Calculated properties

## CaMn$_2$NAs (Cmcm), neutral manganese-on-arsenic antisite defect (Mn$_\text{As}$), 30-atom supercell
optB88-vdW+U results
total spin magnetic moment of the cell: 6.002 μ_B
max. atomic spin moment m$_s$: 4.284 μ_B

## Pt (I4/mmm)
DFT-HSE06 results
density of states N(E) averaged over approximately E$_F$ ± 0.2 eV: 0.896 states/eV per atom
average Fermi velocity: 8.049 10⁵ m/s

## CdSnZn$_2$O$_4$ (Pm), neutral cadmium-on-zinc antisite defect (Cd$_\text{Zn}$) (site 2 of 2), 32-atom supercell, referenced to the pure elements
DFT (LDA) results
remark: doubtful: it includes the strain energy of another functional's geometry
E$_f$: 1.0 eV

## ordered AlAs$_{0.6}$Sb$_{0.4}$(010) (Imm2), thickness t = 10.4 Å
PBEsol+D3 results
electron affinity (EA): 4.6 eV

## CaZnGa$_3$(100) (I4mm), thickness t = 6.2 Å
DFT-r2SCAN results
density of states N(E) averaged over approximately E$_F$ ± 0.2 eV: 0.392 states/eV per atom

## TaNi$_2$Al$_5$(100) (I4/mmm), thickness t = 3.9 Å
PET-OMat-S (machine-learned potential) results
surface formation energy: 1.7 J m⁻²

## Mn$_4$Co$_3$ (R$\bar{3}$), chromium replacing manganese (Cr$_\text{Mn}$) (next to 6 Co and 2 Mn), site fraction 1/16
r2SCAN+rVV10 results
remark: doubtful
density of states N(E) averaged over approximately E$_F$ ± 0.4 eV: 0.748 states/eV per atom
spin polarization around the Fermi energy: 35.13 %
total spin magnetic moment of the cell: 61.82 μ_B
max. atomic spin moment m$_s$: 3.468 μ_B

## NbRu$_4$CuAl$_4$(010) (Amm2), thickness t = 4.2 Å
BEEF-vdW results
remark: doubtful: it includes the strain energy of another functional's geometry
surface formation energy: 2.2 J m⁻²

## AuAlS$_2$ (P4$_2$/m), neutral missing gold atom (V$_\text{Au}$), 32-atom supercell, referenced to the pure elements
DFT-PBEsol results
E$_f$: 1.3 eV

## AsOF (Cc), silicon replacing arsenic (Si$_\text{As}$), site fraction 1/12
HLE17 results
total spin magnetic moment of the cell: 1.001 μ_B

## Co$_3$Ga, (100) film, about 7 Å thick, with aluminum in place of the outermost gallium
DFT-r2SCAN results
remark: doubtful
E$_{vac}$ − E$_F$: 4.5 eV

## CrRu$_2$(001) (C2/m), thickness t = 6.0 Å
r2SCAN+SOC results
remark: doubtful
density of states N(E) averaged over approximately E$_F$ ± 0.2 eV: 1.087 states/eV per atom
max. atomic spin moment m$_s$: 2.925 μ_B
magnitude of the largest atomic orbital magnetic moment: 0.028 μ_B

## Ti$_2$Co$_3$Ga(10$\bar{1}$0) (P$\bar{3}$m1), thickness t = 3.5 Å
DFT-r2SCAN results
remark: doubtful
mean nearest-neighbour distance: 2.350 Å
vertical distance between the film's topmost and bottommost nuclei: 2.412 Å
separation of the closest pair of atoms: 2.161 Å

## Sc$_3$Ru$_2$Al (P4/mmm)
DFT-HSE06 results
density of states N(E) averaged over approximately E$_F$ ± 0.2 eV: 0.385 states/eV per atom

## Ca$_2$MnRh$_3$ (R$\bar{3}$m), neutral manganese-on-rhodium antisite defect (Mn$_\text{Rh}$), 36-atom supercell, referenced to the pure elements
DFT-r2SCAN results
remark: doubtful: it includes the strain energy of another functional's geometry
E$_f$: 0.8 eV

## K2CdSn (Cmcm), Sb substituting for Cd, 1 in 8
DFT-PBEsol results
calculated ε(lowest unoccupied) − ε(highest occupied): 0.000 eV

## Ta$_4$V$_2$C$_3$ (P3m1)
DFT-r2SCAN results
cell parameter a: 3.049 Å
length of lattice vector c: 14.38 Å

## L21 ScPd$_2$Al(110), thickness t = 11.1 Å
DFT-HSE06 results
remark: doubtful: it includes the strain energy of another functional's geometry
surface formation energy: 1.4 J m⁻²

## double perovskite Ba$_2$MgTeO$_6$, tantalum replacing tellurium (Ta$_\text{Te}$), site fraction 1/4
DFT-r2SCAN results
cell parameter a: 8.156 Å
avg. dopant–NN distance (6 neighbors): 2.000 Å
volumetric strain based on volume per atom: 0.662 %

## SrPdAl$_3$(100) (I4mm), thickness t = 6.5 Å
DFT-r2SCAN results
mean nearest-neighbour distance: 2.659 Å
vertical distance between the film's topmost and bottommost nuclei: 4.592 Å
separation of the closest pair of atoms: 2.427 Å

## TiMoSiC3 (P3m1), neutral Mo vacancy (site 2 of 2), 48-atom cell
HSE12s results
density of states N(E) averaged over approximately E$_F$ ± 0.4 eV: 0.208 states/eV per atom

## Cd$_2$ZnS$_2$Te(010) (Imm2), thickness t = 4.2 Å
PET-MAD-S 1.6 (machine-learned potential) results
surface formation energy: 0.3 J m⁻²

## HgZn$_3$S$_3$Te (P3m1), phosphorus replacing sulfur (P$_\text{S}$) (next to 3 Hg and 1 Zn), site fraction 1/12
PBEsol+D3 results
remark: doubtful
total spin magnetic moment of the cell: 0.500 μ_B
max. atomic spin moment m$_s$: 0.035 μ_B

## wurtzite ZnO (P63mc)
mTASK results
calculated energy gap: 2.1 eV
observed: band gap = 3.37 eV (wurtzite)

## HfTiMoNi (P4mm)
DFT-r2SCAN results
calculated energy gap: 0.0 eV

## wurtzite ZnS (P6$_3$mc), antimony replacing zinc (Sb$_\text{Zn}$), doped with 12.5% antimony
DFT-r2SCAN results
calculated widest gap in the density of states around E$_F$: 0.890 eV
calculated ε(lowest unoccupied) − ε(highest occupied): 0.000 eV
observed: undoped ZnS (2H, P63mc): band gap = 3.91 eV (2 K, gap at Gamma)

## CaMgIn (P31m)
BEEF-vdW results
density of states N(E) averaged over approximately E$_F$ ± 0.4 eV: 0.577 states/eV per atom

## Sr3Al2Sn4 (C2/m)
MACE-MPA-0 (machine-learned potential) results
mean atomic volume: 30 A^3/atom

## NbRhNi$_4$ (F$\bar{4}$3m), neutral rhodium-on-niobium antisite defect (Rh$_\text{Nb}$), 24-atom supercell
MS2 results
density of states N(E) averaged over approximately E$_F$ ± 0.4 eV: 0.785 states/eV per atom
spin polarization around the Fermi energy: -22.33 %
total spin magnetic moment of the cell: 10.21 μ_B
max. atomic spin moment m$_s$: 0.687 μ_B

## PtS$_2$Cl$_2$ (C2/m), sheet, thickness 1 layer
rVV10 results
E$_{vac}$ − E$_{VBM}$: 7.0 eV

## Sc4Rh7Ge6 (Im-3m), Nb substituting for Sc, 1 in 8
r2SCAN-L results
density of states N(E) averaged over approximately E$_F$ ± 0.4 eV: 0.446 states/eV per atom

## YScCS (P6$_3$mc), nitrogen replacing carbon (N$_\text{C}$), site fraction 1/8
r2SCAN+D3(BJ)-ATM results
substitutional energy: -2.6 eV